First-principles data

## Sr3CaSn2 intermetallic [P4_2/mcm, no. 132]
r2SCAN meta-GGA results
ΔE_f: -0.73 eV/atom